Simulation summary

| Formula | System | Functional | Remark | Log10 of the prefactor of the reaction from the adsorbed state in s⁻¹ (250 °C) | Log10 of the rate constant of the reaction from the adsorbed state in s⁻¹ (250 °C) |
|---|---|---|---|---|---|
| Ru(0001) (clean surface) | reaction RuCp2 → C10H9Ru* + H* (by C-H scission; RuCp2 = bis(cyclopentadienyl)ruthenium) at a full inhibitor layer of butanethiol (bound by BuSH → C4H9S* + ½ H2; 5.7 per nm²), 10 Pa gas pressure, 1.57 nm² cell | transition-state theory on r2SCAN+rVV10 | not checked against measurements; from a constrained structure, not a true saddle; with estimated vibrations | 12.1 | -45.0 |
| amorphous SiO<sub>2</sub> with 4.1 OH/nm² | reaction O-H* + Ru(EtCp)2 → O-Ru(EtCp)* + EtCpH (Ru(EtCp)2 = bis(ethylcyclopentadienyl)ruthenium) at a full inhibitor layer of butylphosphonic acid (bound by BuPO3H2 + OH* → PC4H10O3* + H2O; 3.4 per nm²), 10 Pa gas pressure, 1.45 nm² cell | transition-state theory on r2SCAN+rVV10 | not checked against measurements; from a constrained structure, not a true saddle; one patch of a glass that a learned potential made; the slab has a lower form; with estimated vibrations | 11.1 | -63.5 |